{"formula": "Ru(0001) with 1 ML of H in fcc sites", "case": "surface Ru atom (bonded to 3 H and 9 Ru, and to C of the adsorbate; level with the adsorbate-free surface's top heavy atom) beside intact adsorbed C2H2, surface concentration Γ = 0.99 nm⁻²", "xc": "r2SCAN+rVV10", "remark": "at best metastable, as a reacted form is lower; a bond of the surface opens", "shortest Ru–H bond [Å]": 1.93, "largest bond length d(Ru–H) [Å]": 2.05, "minimum Ru–Ru bond length [Å]": 2.58, "longest Ru–Ru bond length [Å]": 2.72, "Ru–C bond length to the adsorbate [Å]": 2.57}